Simulation summary

Crystal & System & Functional & Remark & Result \\
\hline
the reaction MoO2Cl2* → MoO2Cl* + Cl* on Mo(321) precovered with 5.4 Al per nm² & 1.11 nm² cell & harmonic transition-state theory on r2SCAN+rVV10//rev-vdW-DF2 & the same calculation in rev-vdW-DF2 missed its lab check on clean surfaces' barriers; it may split as it lands; may be too fast, as any rise to the separated fragments isn't counted & base-10 logarithm of the forward reaction rate constant in s⁻¹ at 200 °C 6.9; base-10 logarithm of the forward reaction rate constant in s⁻¹ at 300 °C 8.0; base-10 logarithm of the forward reaction rate constant in s⁻¹ at 400 °C 8.8 \\
ligand loss from adsorbed Ru(cyclo[C(CHCH₃)CHCHCHCHCH])(chd) to give Ru(chd)* and cyclo[C(CHCH₃)CHCHCHCHCH]* on Ru(0001) & chd: 1,3-cyclohexadiene & harmonic transition-state theory on rev-vdW-DF2 & this method missed its lab check on barriers; an adsorbate's ring lies on the surface, and has nearly left its metal; the barrier may be too low, as DFT didn't follow the whole path & base-10 logarithm of the forward reaction rate constant in s⁻¹ at 200 °C 8.3; base-10 logarithm of the forward reaction rate constant in s⁻¹ at 300 °C 9.0; base-10 logarithm of the forward reaction rate constant in s⁻¹ at 400 °C 9.5 \\
reaction Al(N(CH3)2)3Cl* → Al(N(CH3)2)2Cl* + N(CH3)2* on Al/Cu-terminated θ-CuAl2(101) & - & harmonic transition-state theory on RPBE//rev-vdW-DF2 & the surface itself rearranges; the barrier may be too low, as DFT didn't follow the whole path & base-10 logarithm of the forward reaction rate constant in s⁻¹ at 200 °C 12.3; base-10 logarithm of the forward reaction rate constant in s⁻¹ at 300 °C 12.4; base-10 logarithm of the forward reaction rate constant in s⁻¹ at 400 °C 12.5; log₁₀(k_−1/s⁻¹), reverse step, per site with θ = 1 for each reacting adsorbate, T = 300 °C 4.9 \\
reaction ScCp3* → Sc(cyclo[CCHCHCHCH])Cp2* + H* on Al/Sc-terminated Al3Sc(111) precovered with 6.9 CH3 per nm² & 2.03 nm² cell & harmonic transition-state theory on optB88-vdW//rev-vdW-DF2 & the same calculation in rev-vdW-DF2 missed its lab check on clean surfaces' barriers; the surface itself rearranges; the layer rearranges into a higher form than its reference, and a lower one may exist; may be too fast, as any rise to the separated fragments isn't counted & base-10 logarithm of the forward reaction rate constant in s⁻¹ at 200 °C -0.1; base-10 logarithm of the forward reaction rate constant in s⁻¹ at 300 °C 2.0; base-10 logarithm of the forward reaction rate constant in s⁻¹ at 400 °C 3.4; log10 of the reactive sticking coefficient at 300 °C, neglecting site blocking by the layer -8.5 \\
bond scission of adsorbed NH₃ that gives NH₂* and H* on iridium (100) & - & harmonic transition-state theory on rev-vdW-DF2 & this method missed its lab check on barriers & base-10 logarithm of the forward reaction rate constant in s⁻¹ at 200 °C 2.3; base-10 logarithm of the forward reaction rate constant in s⁻¹ at 300 °C 4.0; base-10 logarithm of the forward reaction rate constant in s⁻¹ at 400 °C 5.2; log₁₀(k_−1/s⁻¹), reverse step, per site with θ = 1 for each reacting adsorbate, T = 300 °C 1.1; base-10 logarithm of the reactive sticking coefficient at 300 °C -0.3 \\
reaction RhF₆* + H* → RhF₅* + HF* on Rh(111) precovered with 9.9 H per nm² & 1.01 nm² cell & harmonic transition-state theory on rev-vdW-DF2 & this method missed its lab check on clean surfaces' barriers; the barrier may be too low, as DFT didn't follow the whole path; DFT didn't follow the whole path; may be too fast, as any rise to the separated fragments isn't counted & log10 of the forward rate constant in s⁻¹ at 200 °C, per site at unit coverages 5.1; log10 of the forward rate constant in s⁻¹ at 300 °C, per site at unit coverages 6.6; log10 of the forward rate constant in s⁻¹ at 400 °C, per site at unit coverages 7.6 \\
reaction Ru(CO)2* → Ru(CO)* + CO* on Ru/Si-terminated CsCl-type RuSi(110) precovered with 8.2 SiCl per nm² & 0.97 nm² cell & harmonic transition-state theory on r2SCAN+rVV10//rev-vdW-DF2 & the same calculation in rev-vdW-DF2 missed its lab check on clean surfaces' barriers; the surface itself rearranges; the layer rearranges into a higher form than its reference, and a lower one may exist; the layer has a lower arrangement that the search missed; the barrier may be too high, as the path starts above the reactants' lowest state; the search may have missed a lower arrangement of the layer; the layer is metastable; no saddle was found on the path & base-10 logarithm of the forward reaction rate constant in s⁻¹ at 200 °C 6.8; base-10 logarithm of the forward reaction rate constant in s⁻¹ at 300 °C 7.9; base-10 logarithm of the forward reaction rate constant in s⁻¹ at 400 °C 8.7 \\
reaction Ru(acac)3* + H* → Ru(acac)2* + Hacac* on Al/Ru-terminated RuAl(110) & Hacac: acetylacetone (enol), acac: acetylacetonate & harmonic transition-state theory on r2SCAN+rVV10//rev-vdW-DF2 & the same calculation in rev-vdW-DF2 missed its lab check on barriers; the energy of spin polarization is rev-vdW-DF2's; the path may rise further; the barrier may be far too high, as the path may not begin at the reactant's lowest pose; only an estimate, as no saddle converged; the slab's lower magnetic state isn't used & log10 of the forward rate constant in s⁻¹ at 200 °C, per site at unit coverages -12.7; log10 of the forward rate constant in s⁻¹ at 300 °C, per site at unit coverages -8.4; log10 of the forward rate constant in s⁻¹ at 400 °C, per site at unit coverages -5.4; log₁₀(k_−1/s⁻¹), reverse step, per site with θ = 1 for each reacting adsorbate, T = 300 °C -7.8 \\
Si₂Cl₆* splitting into 2 SiCl₃* on Si-terminated CoSi₂(111) precovered with 8.1 Cl per nm² & 1.12 nm² cell & harmonic transition-state theory on rev-vdW-DF2 & this method missed its lab check on clean surfaces' barriers; the surface itself rearranges; the barrier may be too high, as the path starts above the reactants' lowest state; the layer rearranges into a higher form than its reference, and a lower one may exist; only an estimate, as no saddle converged; may be too fast, as any rise to the separated fragments isn't counted; further bonds break past the saddle & base-10 logarithm of the forward reaction rate constant in s⁻¹ at 200 °C -48.7; base-10 logarithm of the forward reaction rate constant in s⁻¹ at 300 °C -38.2; base-10 logarithm of the forward reaction rate constant in s⁻¹ at 400 °C -30.7 \\
CH₂CHNCH₂(a) → CH₂CHNCH(a) + H(a) on the Al-terminated (100) face of NiAl & - & harmonic transition-state theory on optB88-vdW//rev-vdW-DF2 & the same calculation in rev-vdW-DF2 missed its lab check on barriers & base-10 logarithm of the forward reaction rate constant in s⁻¹ at 200 °C 4.4; base-10 logarithm of the forward reaction rate constant in s⁻¹ at 300 °C 5.9; base-10 logarithm of the forward reaction rate constant in s⁻¹ at 400 °C 7.0; log₁₀(k_−1/s⁻¹), reverse step, per site with θ = 1 for each reacting adsorbate, T = 300 °C 7.3; base-10 logarithm of the reactive sticking coefficient at 300 °C 0.0 \\
the reaction SiH3N(CH3)2* → SiH2N(CH3)2* + H* on Si-terminated tetragonal MoSi2(112) precovered with 19.4 Mo per nm² & 1.24 nm² cell & harmonic transition-state theory on RPBE//rev-vdW-DF2 & the surface itself rearranges; the layer rearranges into a lower form than its reference; an adsorbed state may be short-lived; it may split as it lands; the barrier may be far too high, as the top wasn't joined to the reactant; no saddle, as the path falls straight to the products; may be too fast, as any rise to the separated fragments isn't counted; further bonds break past the saddle & base-10 logarithm of the forward reaction rate constant in s⁻¹ at 200 °C 6.6; base-10 logarithm of the forward reaction rate constant in s⁻¹ at 300 °C 7.8; base-10 logarithm of the forward reaction rate constant in s⁻¹ at 400 °C 8.6 \\
the reaction SiH4* → SiH3* + H* on Si-terminated PtSi(011) (axes b < a < c) precovered with 10.1 F per nm² & 1.58 nm² cell & harmonic transition-state theory on RPBE//rev-vdW-DF2 & the surface itself rearranges; the layer rearranges into a lower form than its reference; an adsorbed state may be short-lived; it may split as it lands; the layer has a lower arrangement that the search missed; counts from the reactant's rearranged layer; the top may be too high, as its layer is in a higher form than the reactant's; may include a further rebuilding of the surface; the barrier may be too low, as DFT didn't follow the whole path & base-10 logarithm of the forward reaction rate constant in s⁻¹ at 200 °C -6.9; base-10 logarithm of the forward reaction rate constant in s⁻¹ at 300 °C -4.0; base-10 logarithm of the forward reaction rate constant in s⁻¹ at 400 °C -1.9 \\
Hf(HCl)NCl(ads) → HfNCl(ads) + HCl(ads) on mixed-terminated (Hf/N) HfN(100) & - & harmonic transition-state theory on optB88-vdW//rev-vdW-DF2 & the same calculation in rev-vdW-DF2 missed its lab check on barriers; freeing the products takes more than this barrier; a reactant or product has no intact minimum & base-10 logarithm of the forward reaction rate constant in s⁻¹ at 200 °C 10.3; base-10 logarithm of the forward reaction rate constant in s⁻¹ at 300 °C 10.7; base-10 logarithm of the forward reaction rate constant in s⁻¹ at 400 °C 11.0 \\
the reaction SiHCl3* → SiHCl2* + Cl* on Si-terminated TaSi2(10-12) precovered with 7.9 Cl per nm² & 1.53 nm² cell & harmonic transition-state theory on RPBE//rev-vdW-DF2 & the surface itself rearranges; the layer rearranges into a lower form than its reference; the layer has a lower arrangement that the search missed; counts from the reactant's rearranged layer; the top may be too high, as its layer is in a higher form than the reactant's; may include a further rebuilding of the surface; may be too fast, as any rise to the separated fragments isn't counted; the reactant is unbound in this method, so this means little & base-10 logarithm of the forward reaction rate constant in s⁻¹ at 200 °C -18.8; base-10 logarithm of the forward reaction rate constant in s⁻¹ at 300 °C -13.5; base-10 logarithm of the forward reaction rate constant in s⁻¹ at 400 °C -9.8 \\
CH₃CH₂CH₂CH₂(a) → CH₃CH₂CH₂CH(a) + H(a) on the Al-terminated (101̄1) face of Ni₂Al₃ & - & harmonic transition-state theory on optB88-vdW//rev-vdW-DF2 & the same calculation in rev-vdW-DF2 missed its lab check on barriers & base-10 logarithm of the forward reaction rate constant in s⁻¹ at 200 °C -1.1; base-10 logarithm of the forward reaction rate constant in s⁻¹ at 300 °C 1.4; base-10 logarithm of the forward reaction rate constant in s⁻¹ at 400 °C 3.1; log₁₀(k_−1/s⁻¹), reverse step, per site with θ = 1 for each reacting adsorbate, T = 300 °C 0.0 \\
HCHO* → CH₂* + O* on the Al-terminated D0₂₃ ZrAl₃(110) surface & - & harmonic transition-state theory on r2SCAN+rVV10//rev-vdW-DF2 & the same calculation in rev-vdW-DF2 missed its lab check on barriers & base-10 logarithm of the forward reaction rate constant in s⁻¹ at 200 °C 6.6; base-10 logarithm of the forward reaction rate constant in s⁻¹ at 300 °C 7.6; base-10 logarithm of the forward reaction rate constant in s⁻¹ at 400 °C 8.4; log₁₀(k_−1/s⁻¹), reverse step, per site with θ = 1 for each reacting adsorbate, T = 300 °C -11.0; base-10 logarithm of the reactive sticking coefficient at 300 °C 0.0 \\
bond scission in adsorbed CH₃N(CH₃)CH₂C(CH₃)O yielding CH₃N(CH₃)CH₂C(CH₂)O* + H* on the Ni/Si termination of NiSi(010) (Miller indices for b < a < c) & - & harmonic transition-state theory on optB88-vdW//rev-vdW-DF2 & the same calculation in rev-vdW-DF2 missed its lab check on barriers & base-10 logarithm of the forward reaction rate constant in s⁻¹ at 200 °C -0.1; base-10 logarithm of the forward reaction rate constant in s⁻¹ at 300 °C 2.2; base-10 logarithm of the forward reaction rate constant in s⁻¹ at 400 °C 3.8; log₁₀(k_−1/s⁻¹), reverse step, per site with θ = 1 for each reacting adsorbate, T = 300 °C 5.9; base-10 logarithm of the reactive sticking coefficient at 300 °C 0.0 \\
reaction TiCpCl3* → TiCpCl2* + Cl* on Si-terminated C54-TiSi2(111) precovered with 7.3 CH3 per nm² & 1.36 nm² cell & harmonic transition-state theory on RPBE//rev-vdW-DF2 & the surface itself rearranges; the layer rearranges into a lower form than its reference; the barrier may be too high, as the path starts above the reactants' lowest state; counts from the reactant's rearranged layer; the top may be too high, as its layer is in a higher form than the reactant's; may include a further rebuilding of the surface; may be too fast, as any rise to the separated fragments isn't counted; the reactant is unbound in this method, so this means little & base-10 logarithm of the forward reaction rate constant in s⁻¹ at 200 °C -10.0; base-10 logarithm of the forward reaction rate constant in s⁻¹ at 300 °C -6.1; base-10 logarithm of the forward reaction rate constant in s⁻¹ at 400 °C -3.4 \\
elementary step cyclo[C(CH₃)CH₂CH₂CH₂CH₂]* → cyclo[C(CH₃)CH₂CH₂CH₂CH]* + H* on ScSi(010) (Sc/Si termination, lattice parameters c < a < b) & - & harmonic transition-state theory on rev-vdW-DF2 & this method missed its lab check on barriers & base-10 logarithm of the forward reaction rate constant in s⁻¹ at 200 °C 6.3; base-10 logarithm of the forward reaction rate constant in s⁻¹ at 300 °C 7.5; base-10 logarithm of the forward reaction rate constant in s⁻¹ at 400 °C 8.4; log₁₀(k_−1/s⁻¹), reverse step, per site with θ = 1 for each reacting adsorbate, T = 300 °C 7.6 \\
CH₂CO* → CH₂* + CO* over RhSi(011) in the MnP structure type (b < a < c), Si-terminated, carrying 15.2 Si/nm² & 1.58 nm² cell & harmonic transition-state theory on r2SCAN+rVV10//rev-vdW-DF2 & the same calculation in rev-vdW-DF2 missed its lab check on clean surfaces' barriers & base-10 logarithm of the forward reaction rate constant in s⁻¹ at 200 °C -6.6; base-10 logarithm of the forward reaction rate constant in s⁻¹ at 300 °C -3.0; base-10 logarithm of the forward reaction rate constant in s⁻¹ at 400 °C -0.5; base-10 logarithm of the reactive sticking coefficient at 300 °C -2.4 \\
adsorbed Si(CH₃)(CHCH₂) splitting into adsorbed SiCH₃ and CH₂CH on the η2-CuAl(001) slab (Al/Cu-terminated, axes b < c < a) & - & harmonic transition-state theory on r2SCAN+rVV10//rev-vdW-DF2 & the same calculation in rev-vdW-DF2 missed its lab check on barriers & base-10 logarithm of the forward reaction rate constant in s⁻¹ at 200 °C 1.8; base-10 logarithm of the forward reaction rate constant in s⁻¹ at 300 °C 3.9; base-10 logarithm of the forward reaction rate constant in s⁻¹ at 400 °C 5.4; log₁₀(k_−1/s⁻¹), reverse step, per site with θ = 1 for each reacting adsorbate, T = 300 °C 6.6 \\
elementary step SiH₂I₂* → SiHI₂* + H* on NbSi₂(101̄2) (Si termination) with N(CH₃)₂ pre-adsorbed at 3.9 per nm² & 1.53 nm² cell & harmonic transition-state theory on r2SCAN+rVV10//rev-vdW-DF2 & the same calculation in rev-vdW-DF2 missed its lab check on clean surfaces' barriers; an adsorbed state may be short-lived; it may split as it lands; the surface itself rearranges; the layer rearranges into a higher form than its reference, and a lower one may exist; only an estimate, as no saddle converged & base-10 logarithm of the forward reaction rate constant in s⁻¹ at 200 °C 9.4; base-10 logarithm of the forward reaction rate constant in s⁻¹ at 300 °C 9.9; base-10 logarithm of the forward reaction rate constant in s⁻¹ at 400 °C 10.2 \\